Calculated properties

HSE06 on r2SCAN geometries predicts that an In atom (bonded to 4 O and 1 H; to 4 O without the defect; 1.85 Å from the defect) at interstitial H (charge -1; as H on metal; nearest metals Zn at 1.7 Å, In at 1.9 Å, Ga at 3.1 Å, Ga at 3.4 Å and Zn at 3.4 Å) in amorphous InGaZnO4 of low density (5.53 g/cm³) (remark: such values missed their lab check, which had only other elements; a learned potential made the glass; usually not the lowest form at this charge) has a C_Q (e²qQ/h) of ¹¹⁵In of 140 MHz.
HSE06 on r2SCAN geometries gives an In atom (bonded to 5 O; 3.77 Å from the defect) at an O vacancy holding two H (charge +2; as one H on metal and a hydroxyl; the missing O was bonded to 3 In; nearest metals In at 2.1 Å, In at 2.5 Å, Zn at 2.8 Å, In at 2.9 Å and Zn at 3.4 Å) in amorphous 4:2:3 indium-gallium-zinc oxide (remark: such values missed their lab check, which had only other elements; a learned potential made the glass) a C_Q (e²qQ/h) of ¹¹⁵In of -251 MHz.
LAK on r2SCAN geometries gives an In atom (bonded to 6 O; to 5 O without the defect; 3.32 Å from the defect) at interstitial H (charge +1; as a hydroxyl; nearest metals Zn at 2.3 Å, In at 2.6 Å, Ga at 2.7 Å, In at 2.7 Å and In at 2.9 Å) in amorphous 4:1:1 indium-gallium-zinc oxide (remark: such values missed their lab check, which had only other elements; a learned potential made the glass; includes a lasting rearrangement of the glass) a C_Q (e²qQ/h) of ¹¹⁵In of 260 MHz.
r²SCAN gives an In atom (bonded to 5 O; to 6 O without the defect; 3.38 Å from the defect) at interstitial H (charge -1; as a hydroxyl; nearest metals Zn at 2.4 Å, Zn at 2.5 Å, In at 2.5 Å, In at 2.9 Å and In at 3.3 Å) in amorphous In-Ga-Zn oxide (In:Ga:Zn = 5:1:3) (remark: such values missed their lab check, which had only other elements; a learned potential made the glass; it may ionize in a larger cell; metals trap two of the electrons, and in HSE06 such forms are almost never as stable as charge +1; includes a lasting rearrangement of the glass) a C_Q (e²qQ/h) of ¹¹⁵In of -292 MHz and an electric field gradient asymmetry parameter of 0.80.
LAK on r2SCAN geometries predicts that an In atom (bonded to 5 O; 2.17 Å from the defect) at an O vacancy (charge +2; the missing O was bonded to 2 In and 1 Ga; nearest metals In at 2.2 Å, In at 2.5 Å, Ga at 3.0 Å, Ga at 3.1 Å and In at 3.3 Å) in amorphous 3:1:2 indium-gallium-zinc oxide (remark: such values missed their lab check, which had only other elements; a learned potential made the glass; includes a lasting rearrangement of the glass) has a C_Q (e²qQ/h) of ¹¹⁵In of -334 MHz.
LAK on r2SCAN geometries predicts that an In atom (bonded to 5 O at 2.08 to 2.33 Å) in amorphous InZnO_x (In/Zn = 1/3) (defect-free quenched configuration #3) (remark: such values missed their lab check, which had only other elements; a learned potential made the glass) has a C_Q (e²qQ/h) of ¹¹⁵In of -271 MHz.
LAK on r2SCAN geometries gives an In atom (bonded to 6 O at 2.04 to 2.62 Å) in amorphous 1:3:2 indium-gallium-zinc oxide (defect-free quenched configuration #5) (remark: such values missed their lab check, which had only other elements; a learned potential made the glass) a C_Q (e²qQ/h) of ¹¹⁵In of -226 MHz.
r²SCAN gives an In atom (with a share of the trapped electrons; neighbours O at 2.05, 2.09, 2.15 and 2.23 Å; nearest metal In at 2.91 Å; 2.16 Å from the defect) at an O vacancy holding one H (charge -1; as H on metal; the missing O was bonded to 3 In and 1 Ga; nearest metals In at 1.7 Å, Ga at 2.2 Å, In at 2.2 Å, Ga at 2.5 Å and Ga at 3.5 Å) in amorphous InGaO_x (In/Ga = 2/1) (remark: such values missed their lab check, which had only other elements; a learned potential made the glass; metals trap two of the electrons, and in HSE06 such forms are almost never as stable as charge +1; the sign means little, as η is near 1) a C_Q (e²qQ/h) of ¹¹⁵In of 139 MHz and an electric field gradient asymmetry parameter of 0.87.
r²SCAN predicts that an In atom (bonded to 6 O; 3.53 Å from the defect) at an O vacancy holding one H (charge -1; as H on metal; the missing O was bonded to 2 In and 1 Ga; nearest metals Ga at 1.9 Å, In at 2.2 Å, In at 2.5 Å, In at 3.5 Å and In at 3.7 Å) in amorphous In-Ga-Zn oxide (In:Ga:Zn = 3:1:1) (remark: such values missed their lab check, which had only other elements; a learned potential made the glass; it may ionize in a larger cell; metals trap two of the electrons, and in HSE06 such forms are almost never as stable as charge +1) has a C_Q (e²qQ/h) of ¹¹⁵In of 166 MHz and an electric field gradient asymmetry parameter of 0.70.
r²SCAN predicts that an In atom (bonded to 6 O at 2.10 to 2.31 Å) in amorphous InGaO_x (In/Ga = 3/1) (defect-free quenched configuration #1) (remark: such values missed their lab check, which had only other elements; a learned potential made the glass) has a C_Q (e²qQ/h) of ¹¹⁵In of -174 MHz and an electric field gradient asymmetry parameter of 0.69.
LAK on r2SCAN geometries predicts that an In atom (bonded to 6 O; 3.30 Å from the defect) at an O vacancy (charge +2; the missing O was bonded to 1 In and 2 Ga; nearest metals In at 1.9 Å, Ga at 2.0 Å, Ga at 2.1 Å, In at 3.3 Å and In at 3.4 Å) in amorphous InGaO_x (In/Ga = 1/2) (remark: such values missed their lab check, which had only other elements; a learned potential made the glass; includes a lasting rearrangement of the glass) has a C_Q (e²qQ/h) of ¹¹⁵In of 218 MHz.
LAK on r2SCAN geometries predicts that an In atom (bonded to 6 O; 3.86 Å from the defect) at an O vacancy (charge 0; the missing O was bonded to 2 Ga and 1 Zn; nearest metals Ga at 1.6 Å, Ga at 1.6 Å, Zn at 2.4 Å, Zn at 3.2 Å and Zn at 3.6 Å) in amorphous In-Ga-Zn oxide (In:Ga:Zn = 1:1:2) (remark: such values missed their lab check, which had only other elements; a learned potential made the glass) has a C_Q (e²qQ/h) of ¹¹⁵In of -241 MHz.
HSE06 on r2SCAN geometries gives an In atom (bonded to 5 O; 3.98 Å from the defect) at interstitial H (charge -1; as H on metal; nearest metals Ga at 1.6 Å, In at 2.7 Å, Zn at 2.8 Å, In at 3.1 Å and Ga at 3.5 Å) in amorphous 2:2:1 indium-gallium-zinc oxide (remark: such values missed their lab check, which had only other elements; a learned potential made the glass; usually not the lowest form at this charge; includes a lasting rearrangement of the glass; the sign means little, as η is near 1) a C_Q (e²qQ/h) of ¹¹⁵In of -159 MHz.
r²SCAN predicts that an In atom (bonded to 5 O at 2.06 to 2.18 Å) in a-In2O3 (defect-free quenched configuration #1) (remark: such values missed their lab check, which had only other elements; a learned potential made the glass) has a C_Q (e²qQ/h) of ¹¹⁵In of 199 MHz and an electric field gradient asymmetry parameter of 0.83.
LAK on r2SCAN geometries gives an In atom (bonded to 5 O at 2.05 to 2.27 Å) in amorphous 2:1:1 indium-gallium-zinc oxide (defect-free quenched configuration #1) (remark: such values missed their lab check, which had only other elements; a learned potential made the glass) a C_Q (e²qQ/h) of ¹¹⁵In of -270 MHz.
r2SCAN with semicore states predicts that an In atom (bonded to 5 O at 2.09 to 2.15 Å) in amorphous InGaO_x (In/Ga = 1/5) (defect-free quenched configuration #1) (remark: such values missed their lab check, which had only other elements; a learned potential made the glass) has a C_Q (e²qQ/h) of ¹¹⁵In of 139 MHz.
HSE06 on r2SCAN geometries predicts that an In atom (bonded to 6 O at 2.10 to 2.60 Å) in amorphous 2:1:2 indium-gallium-zinc oxide (defect-free quenched configuration #3) (remark: such values missed their lab check, which had only other elements; a learned potential made the glass; the sign means little, as η is near 1) has a C_Q (e²qQ/h) of ¹¹⁵In of -123 MHz.
LAK on r2SCAN geometries gives an In atom (bonded to 4 O and 1 H; to 4 O without the defect; 2.03 Å from the defect) at interstitial H (charge -1; as H on metal; nearest metals Zn at 1.7 Å, In at 2.0 Å, In at 2.6 Å, Zn at 3.0 Å and Ga at 3.1 Å) in amorphous 5:1:6 indium-gallium-zinc oxide (remark: such values missed their lab check, which had only other elements; a learned potential made the glass; usually not the lowest form at this charge) a C_Q (e²qQ/h) of ¹¹⁵In of -388 MHz.
HSE06 on r2SCAN geometries predicts that an In atom (bonded to 6 O; 3.53 Å from the defect) at an O vacancy holding two H (charge +2; as one H on metal and a hydroxyl; the missing O was bonded to 1 In and 3 Zn; nearest metals Zn at 1.9 Å, Zn at 2.0 Å, Zn at 2.4 Å, In at 2.6 Å and Ga at 3.1 Å) in amorphous 1:1:4 indium-gallium-zinc oxide (remark: such values missed their lab check, which had only other elements; a learned potential made the glass) has a C_Q (e²qQ/h) of ¹¹⁵In of 114 MHz.
HSE06 on r2SCAN geometries gives an In atom (bonded to 5 O and 1 H; to 5 O without the defect; 1.92 Å from the defect) at interstitial H (charge -1; as H on metal; nearest metals In at 1.8 Å, In at 1.9 Å, Zn at 2.9 Å, In at 3.0 Å and Zn at 3.4 Å) in amorphous InZnO_x (In/Zn = 2/1) (remark: such values missed their lab check, which had only other elements; a learned potential made the glass; usually not the lowest form at this charge) a C_Q (e²qQ/h) of ¹¹⁵In of 67 MHz.
r2SCAN with semicore states predicts that an In atom (bonded to 6 O at 2.08 to 2.45 Å) in amorphous 3:2:1 indium-gallium-zinc oxide (defect-free quenched configuration #1) (remark: such values missed their lab check, which had only other elements; a learned potential made the glass) has a C_Q (e²qQ/h) of ¹¹⁵In of 126 MHz.
LAK on r2SCAN geometries predicts that an In atom (bonded to 5 O; 3.79 Å from the defect) at an O vacancy holding one H (charge -1; as H on metal; the missing O was bonded to 3 In; nearest metals In at 2.1 Å, In at 2.2 Å, In at 2.4 Å, Ga at 2.9 Å and In at 3.5 Å) in amorphous 10:1:1 indium-gallium-zinc oxide (remark: such values missed their lab check, which had only other elements; a learned potential made the glass; it may ionize in a larger cell; metals trap two of the electrons, and in HSE06 such forms are almost never as stable as charge +1; includes a lasting rearrangement of the glass) has a C_Q (e²qQ/h) of ¹¹⁵In of 221 MHz.
r²SCAN gives an In atom (with a share of the trapped electrons; neighbours O at 2.09, 2.18, 2.24, 2.33 and 2.39 Å; nearest metal Ga at 2.59 Å; 1.96 Å from the defect) at an O vacancy (charge 0; the missing O was bonded to 1 In, 1 Ga and 1 Zn; nearest metals Ga at 1.6 Å, Zn at 1.8 Å, In at 2.0 Å, Zn at 3.4 Å and Ga at 3.5 Å) in amorphous 1:2:1 indium-gallium-zinc oxide (remark: such values missed their lab check, which had only other elements; a learned potential made the glass) a C_Q (e²qQ/h) of ¹¹⁵In of -265 MHz and an electric field gradient asymmetry parameter of 0.76.
LAK on r2SCAN geometries predicts that an In atom (bonded to 6 O; 3.60 Å from the defect) at an O vacancy (charge 0; the missing O was bonded to 1 In and 2 Ga; nearest metals Ga at 1.6 Å, In at 1.6 Å, Ga at 2.7 Å, Ga at 3.0 Å and In at 3.2 Å) in amorphous In-Ga oxide (In:Ga = 1:1) (remark: such values missed their lab check, which had only other elements; a learned potential made the glass) has a C_Q (e²qQ/h) of ¹¹⁵In of -258 MHz.